With transition-state theory on r²SCAN+rVV10 with PBEsol's prefactor, we obtain for a vanadium adatom on molybdenum (100) (remark: this method missed its lab check on barriers; the slab's magnetism may be an artefact) a k_hop per path along the easiest direction (T = 25 °C) of 0.014 s⁻¹, a k_hop per path along the easiest direction (T = 100 °C) of 12 s⁻¹, a k_hop per path along the easiest direction (T = 250 °C) of 25000 s⁻¹ and a k_hop per path along the easiest direction (T = 400 °C) of 1.8e+06 s⁻¹. With LAK ΔSCF on r²SCAN geometries, we obtain for an O atom (neighbours In at 2.05 Å (which has 5 O), In at 2.06 Å (5 O), In at 2.16 Å (6 O); 2.6 Å from the defect) at an O vacancy (charge +2; the missing O was bonded to 4 In; nearest metals In at 2.3 Å, In at 2.4 Å, In at 2.5 Å, In at 2.8 Å and In at 3.0 Å) in amorphous In-Ga-O with In:Ga = 2:1 (remark: not checked against measurements; a learned potential made the glass; without the cell's charged background, about 0.2 eV higher per unit of positive charge) a ΔE_B(O 1s) with respect to the pristine-film O average of 0.63 eV. Calculations on SiF₄* on Si-terminated tetragonal WSi₂(112) precovered with 14.5 Si*/nm² (surface cell area 1.24 nm²) with rev-vdW-DF2 (remark: an adsorbed state may be short-lived; the search may have missed a lower arrangement of the layer) yield a maximum F-Si bond length within the adsorbate of 1.58 Å. With RPBE//rev-vdW-DF2, we obtain for the reaction SiHCl2* → SiCl2* + H* on Si-terminated HfSi(210) (axes b < c < a) an activation barrier relative to the adsorbed reactant of 0.50 eV. With DFT-HSE06, we obtain for oxygen interstitial near the heterointerface of an amorphous HfO₂ film on amorphous InGaZnO₄ (d = 1.1 Å from interface 1 (a-InGaZnO₄ side), Hf_1O_1Zn_1 neighbour shell at q = +2, In_2Zn_1 at q = -2) (remark: one site in one model; a metastable level; includes a wider rearrangement of the stack; the defect moves or rebonds away from this site; not converged with the cell's size; this method missed its lab check; includes rebonding) a configuration-coordinate difference ΔQ between the +2 and +1 charge states of 20.5 amu^½ Å. Calculations on a Sc dopant on a C site in Si₂CN₄ (Aea2, orthorhombic) with DD-RSH-CAM (remark: less sure for a partly filled d or f shell; this method missed its lab check) yield a trap level E_t − E_v (+1/+3) of 2.48 eV, a trap depth E_c − E_t (+1/+3) of 4.98 eV, a trap level E_t − E_v (0/+1) of 2.68 eV, a donor ionization energy (0/+1) of 4.78 eV, an acceptor ionization energy (−1/0) of 3.85 eV and a trap depth E_c − E_t (−1/0) of 3.61 eV. With DFT-r2SCAN, we obtain for an O atom (bonded to 1 In and 3 Zn at 1.95 to 2.17 Å) in amorphous In-Zn-O with In:Zn = 1:2 (undefected host, quenched structure no. 7) (remark: such values missed their lab check; a learned potential made the glass) a ¹⁷O quadrupolar coupling constant C_Q of -1.97 MHz and an asymmetry η_Q of the quadrupole coupling tensor of 0.64. With DFT (LDA), we obtain for monoclinic ZrO₂, space group P21/c, with Sr on 6.25% and W on 6.25% of cation sites (stress-free, Zr₂₈Sr₂W₂O₆₄ SQS supercell, one configuration) (remark: not checked against measurements) a shortest edge length of the pseudo-cubic unit cell of 5.105 Å, an intermediate pseudocubic lattice parameter of 5.208 Å and a length of the longest pseudocubic cell edge of 5.234 Å. With RPBE//r²SCAN+rVV10, we obtain for the reaction ZnCl* + F* → Zn vacancy + ZnFCl(g) at a top Zn atom (originally bonded to 5 F) on (101) facet of ZnF₂ (1.32 nm² surface cell) (remark: not checked against measurements) an E_des of the etch product of 1.67 eV. With r²SCAN on HSE06 geometries, we obtain for a Re dopant on a Zn site in ZnO (charge +3, spin 1, about C3v symmetry, nucleus: Zn with 4 O at 1.90 to 2.23 Å, 3.11 Å from the atom with the most spin, mean of 3 alike) (remark: the isotropic part lacks core polarization) an a_iso(⁶⁷Zn) of 12.6 MHz and an axial hyperfine parameter b(⁶⁷Zn) (where A∥ = a + 2b) of 0.33 MHz. With ωB97X-D3(BJ), we obtain for the transition state of the gas-phase protolysis Ru(MeCp)2 + HI → Ru(MeCp)I + MeCpH (singlet path; MeCpH: 1-methylcyclopentadiene) an incipient H–C bond distance of 1.13 Å and a Mayer bond order of the developing hydrogen–carbon bond of 0.80. Calculations on the band of the antisymmetric Hf-O stretch of O bonded to three Hf and Mo (mixed with the Mo-O stretch of O bonded to three Hf and Mo; the highest in wavenumber of 3 such; one mode per cell) at the reacting site after the step O-MoF5* + H2O → O-MoF4(OH)* + HF (earlier: MoF6 binds at O-H and loses F as HF) on hydroxylated monoclinic HfO2(-111), with 2.3 terminal OH and 2.3 bridging OH per nm² (1.3 nm² cell) with r²SCAN+rVV10 (remark: other bonds also changed, which the equation doesn't show; the product may have lower forms; less sure, as it couples to atoms that were held) yield a weight of the assigned motion in the band of 56 %. With ωB97M-V/SMD//B3LYP-D4, we obtain for the formation of H₂SO₄ and SiF₂(OH)(SiH₃) from SiHF₂(SiH₃) and S(O)₂(OH)(OOH) in aqueous solution (1 M in pure H2O, no dissociation, no explicit solvent waters) (remark: checked against only a few measurements) a reaction free energy at 25 °C of -477.2 kJ mol⁻¹ and a reaction electronic energy of -482.2 kJ mol⁻¹. With LAK on r²SCAN geometries, we obtain for an In atom (bonded to 5 O; to 4 O without the defect; 2.84 Å from the defect) at interstitial H (charge +1; as a hydroxyl; nearest metals Ga at 2.5 Å, In at 2.6 Å, In at 2.8 Å, In at 2.8 Å and In at 3.1 Å) in amorphous indium gallium zinc oxide with an atomic ratio of In:Ga:Zn = 2:3:1 (remark: such values missed their lab check, which had only other elements; a learned potential made the glass; the sign means little, as η is near 1) a quadrupole coupling constant C_Q of ¹¹⁵In of -246 MHz. Calculations on a recoiling O atom in InGaZnO4 (layered, Ga/Zn-ordered structure, axes b < a < c, bonded to 2 Ga and 2 Zn, 182-atom cell at 0 K, kicked along [-0.03 -1 -0.16], 44° from pointing at a bonded neighbour, on a line that passes 0.7 Å from the Ga atom 3.9 Å ahead, one trajectory after a recoil of 17.2 eV) with DFT-r2SCAN (remark: not checked against measurements; may be off, as a trajectory didn't conserve energy well; may depend on the k-points and the cell's size) yield a max. PE over trajectory frames (perfect lattice taken as zero) of 12.75 eV. Calculations on perovskite-type SrHfO₃ in which 1 Sr are replaced by La and 1 Sr by K, per 8 formula units (most stable configuration found, stress-free, Pm symmetry, pseudocubic setting (a ≤ b ≤ c)) with r²SCAN+rVV10 (remark: not checked against measurements; includes local shifts around the defects) yield a mean Hf polar displacement along the a axis of 0.000 Å, a mean Hf polar displacement along the b axis of 0.006 Å, an average c-axis polar displacement of hafnium atoms of 0.013 Å and a polarization P from ionic displacements and formal charges of 3.5 μC/cm2.